| Compound | Symmetry | Theory | Drude plasma frequency [eV] | √⟨v_F²⟩ [×10⁵ m/s] | Figure of merit ρ<sub>0λ</sub> [×10⁻¹⁶ Ω m²] | Smallest intraband plasma frequency [eV] | Drude plasma energy (maximum over directions) [eV] | ρλ product along the best axis [×10⁻¹⁶ Ω m²] |
|---|---|---|---|---|---|---|---|---|
| RuSi | Immm | r²SCAN | 4.19 | 4.90 | 14.2 | 2.32 | 5.32 | 8.81 |